DFT results

One H2 molecule in glassy Si3N4 (diffusion bottleneck of a single cell, in an Si4N4 ring, centered 1.65 Å from the closest atom of the guest-free glass, closest contact d(H–N) = 1.89 Å) was studied in rev-vdW-DF2 on r2SCAN+rVV10 geometries (remark: not checked against measurements; a learned potential made the glass; for the intact gas, which may also react with the glass), where its activation energy for permeation, from the gas phase to the top of the easiest path through the glass equals 3.18 eV and its E_a for diffusion (highest transition state on the easiest route through the glass vs. the most stable site) equals 2.80 eV. One CO2 molecule in amorphous silicon oxycarbide with 9% C and no H (modelled as Si42C10O64) (at one cell's bottleneck, in a ring of 6 Si, 2 C and 4 O atoms, centred 1.61 Å from the nearest atom of the undisturbed glass, closest contact O to O 2.32 Å) was studied in rev-vdW-DF2 on r2SCAN+rVV10 geometries (remark: not checked against measurements; the glass is a bond-switching model; for the intact gas, which may also react with the glass), where its activation energy for permeation, from the gas phase to the top of the easiest path through the glass equals 3.09 eV and its E_a for diffusion (highest transition state on the easiest route through the glass vs. the most stable site) equals 3.58 eV.